Computed values

crystal  space group  system  functional  remark  initial-state term of ΔE<sub>B</sub>(Nb 3d) (reference: Nb on the Zr site, defect charge +1) [eV]
monoclinic ZrO2  P21/c  Ge on Zr's site next to Nb on Zr's site, charge -1, atom: Nb with 7 O at 1.92 to 2.30 Å, part of the defect  r2SCAN ΔSCF  such values missed their lab check, which had only other elements  -0.54